Simulation summary

At the DFT-r2SCAN level, GdAu2Zn3 in P6/mmm, no. 191 shows a real dielectric function ε_1(633 nm) of -8.0 and an absorptive part ε_2 of the complex permittivity for 633 nm light of 12. According to DFT-r2SCAN, Sc2MgPd4Ga in P4/mmm, no. 123 has a real dielectric function ε_1(633 nm) of -2.8 and an absorptive part ε_2 of the complex permittivity for 633 nm light of 6.5. At the DFT-r2SCAN level, Ca2AgGa5 in Cmcm, no. 63 shows a real dielectric function ε_1(633 nm) of -4.7 and an absorptive part ε_2 of the complex permittivity for 633 nm light of 26. According to DFT-r2SCAN, NiCu5Zn4 in P4/mmm, no. 123 has a real dielectric function ε_1(633 nm) of -19 and an absorptive part ε_2 of the complex permittivity for 633 nm light of 9.3. According to DFT-r2SCAN, Pt2TiSn in Cmcm, no. 63 has a real dielectric function ε_1(633 nm) of 4.8 and an absorptive part ε_2 of the complex permittivity for 633 nm light of 24. At the DFT-r2SCAN level, RbPtPb2 in Cmcm, no. 63 shows a real dielectric function ε_1(633 nm) of 2.7 and an absorptive part ε_2 of the complex permittivity for 633 nm light of 16. At the DFT-r2SCAN level, Y4Pt5Zn in C2/m, no. 12 shows a real dielectric function ε_1(633 nm) of -0.65 and an absorptive part ε_2 of the complex permittivity for 633 nm light of 13. According to DFT-r2SCAN, SrYAu2Ge2 in P-3m1, no. 164 has a real dielectric function ε_1(633 nm) of -5.2 and an absorptive part ε_2 of the complex permittivity for 633 nm light of 11. According to DFT-r2SCAN, Ba2Ca3Al5Si5 in P-6m2, no. 187 has a real dielectric function ε_1(633 nm) of 6.8 and an absorptive part ε_2 of the complex permittivity for 633 nm light of 7.5. At the DFT-r2SCAN level, LaCu5Au7 in Imm2 shows a real dielectric function ε_1(633 nm) of -11 and an absorptive part ε_2 of the complex permittivity for 633 nm light of 14. According to DFT-r2SCAN, Sc4GeSe2S in P2/m has a real dielectric function ε_1(633 nm) of 5.1 and an absorptive part ε_2 of the complex permittivity for 633 nm light of 8.4. According to DFT-r2SCAN, Y4PdAl3 in P4/mmm has a real dielectric function ε_1(633 nm) of -3.0 and an absorptive part ε_2 of the complex permittivity for 633 nm light of 28. According to DFT-r2SCAN, Dy5Ge3C in P6_3/mcm, no. 193 has a real dielectric function ε_1(633 nm) of 7.0 and an absorptive part ε_2 of the complex permittivity for 633 nm light of 13. At the DFT-r2SCAN level, FeRh4Zn2Ge in P4/mmm, no. 123 shows a real dielectric function ε_1(633 nm) of 6.3 and an absorptive part ε_2 of the complex permittivity for 633 nm light of 25. According to DFT-r2SCAN, Sm3Ga in Pm-3m has a real dielectric function ε_1(633 nm) of -10 and an absorptive part ε_2 of the complex permittivity for 633 nm light of 30. At the DFT-r2SCAN level, BaTaRuAs2 in I-4m2 shows a real dielectric function ε_1(633 nm) of 6.9 and an absorptive part ε_2 of the complex permittivity for 633 nm light of 9.6. At the r2SCAN+rVV10 level, Y4GaTe3 in Cmmm, no. 65 shows a real dielectric function ε_1(633 nm) of 2.2 and an absorptive part ε_2 of the complex permittivity for 633 nm light of 7.4. According to DFT-r2SCAN, TaCr2 in P63/mmc has a real dielectric function ε_1(633 nm) of 12 and an absorptive part ε_2 of the complex permittivity for 633 nm light of 40. At the DFT-r2SCAN level, Co2RuIr in I-4m2, no. 119 shows a real dielectric function ε_1(633 nm) of -3.0 and an absorptive part ε_2 of the complex permittivity for 633 nm light of 39. At the DFT-r2SCAN level, Sc4AlN2S in P-6m2 shows a real dielectric function ε_1(633 nm) of 4.9 and an absorptive part ε_2 of the complex permittivity for 633 nm light of 10. At the DFT-r2SCAN level, Mg2ScHf3N6 in C2/m shows a real dielectric function ε_1(633 nm) of 3.1 and an absorptive part ε_2 of the complex permittivity for 633 nm light of 0.39. At the DFT-r2SCAN level, Ca3Cu2Ag4 in C2/m shows a real dielectric function ε_1(633 nm) of -10 and an absorptive part ε_2 of the complex permittivity for 633 nm light of 14. At the DFT-r2SCAN level, Rh3PtSi2 in Pmc2_1, no. 26 shows a real dielectric function ε_1(633 nm) of 0.89 and an absorptive part ε_2 of the complex permittivity for 633 nm light of 20. According to DFT-r2SCAN, BaRuIrP2 in I-4m2, no. 119 has a real dielectric function ε_1(633 nm) of 5.3 and an absorptive part ε_2 of the complex permittivity for 633 nm light of 17. According to r2SCAN+rVV10, Y4Sb2PTe in P2/m, no. 10 has a real dielectric function ε_1(633 nm) of 8.6 and an absorptive part ε_2 of the complex permittivity for 633 nm light of 8.5. At the DFT-r2SCAN level, Sr4AgAuN2 in Amm2, no. 38 shows a real dielectric function ε_1(633 nm) of 2.3 and an absorptive part ε_2 of the complex permittivity for 633 nm light of 15. According to DFT-r2SCAN, Ag4Zn3Al in P4/mmm has a real dielectric function ε_1(633 nm) of -12 and an absorptive part ε_2 of the complex permittivity for 633 nm light of 18. According to DFT-r2SCAN, Ca4Pd3Zn in I4/mcm, no. 140 has a real dielectric function ε_1(633 nm) of -8.4 and an absorptive part ε_2 of the complex permittivity for 633 nm light of 11. According to DFT-r2SCAN, Sc2Rh2Ga3 in C2/m has a real dielectric function ε_1(633 nm) of -1.2 and an absorptive part ε_2 of the complex permittivity for 633 nm light of 14. According to DFT-r2SCAN, Ca3Ag4Sn2 in C2/m, no. 12 has a real dielectric function ε_1(633 nm) of -3.6 and an absorptive part ε_2 of the complex permittivity for 633 nm light of 19. According to DFT-r2SCAN, Ba2NiPdZn6 in Fm-3m has a real dielectric function ε_1(633 nm) of 12 and an absorptive part ε_2 of the complex permittivity for 633 nm light of 13. According to r2SCAN+rVV10, Cu2ScTe3 in C2/m has a real dielectric function ε_1(633 nm) of 7.8 and an absorptive part ε_2 of the complex permittivity for 633 nm light of 7.0.